First-principles data

Calculations on tetragonal TaW5Mo2 (I4/mmm, #139) with LDA yield an energy of formation of 0.0 eV/atom.